First-principles data

Crystal; System; Method; Remark; Result
single-silanol-terminated (101) surface of α-cristobalite SiO2 with a hydroxyl density of 4.9 nm⁻²; etch step (*O)3Si(CH3) + H2O(g) → (*O)2Si(CH3)(OH) + *OH (H2O breaking the Si-O back bond), simulation cell of 1.63 nm²; r2SCAN+rVV10; not checked against measurements; E_ads = E(surface + reactant) − E(surface) − E(reactant) -0.72 eV
Ge(100)-(2×1) with 0.5 ML SH and 0.5 ML H, one of each per dimer, every SH on the same side of the dimer row; reaction S-H* + ZnEt2 → S-ZnEt* + C2H6 (first ligand exchange), A = 1.28 nm² per surface cell; ωB97M-V//r2SCAN+rVV10; not checked against measurements; "adsorption energy before reaction, E(adsorbed) − E(separated) -0.69 eV; E(separated products) − E(separated reactants) -1.74 eV; ΔE_rxn from the separated reactants to the separated products, at the most favourable site found -1.89 eV; reaction energy to the adsorbed product state, referenced to the separated reactants, before desorption -2.01 eV; energy cost of desorbing the gaseous product from the surface 0.27 eV"
Si(111) capped by a monolayer of Cl, one on each topmost Si; etch step (*Si)3SiCl + H(g) → (*Si)2SiHCl + *Si• (H• breaking the Si-Si back bond), surface area of 1.15 nm² per cell; RPBE//r2SCAN+rVV10; not checked against measurements; "E_ads of the reactant prior to reaction (more negative = stronger binding) 0.07 eV; energy of the product relative to the separated reactants -0.31 eV"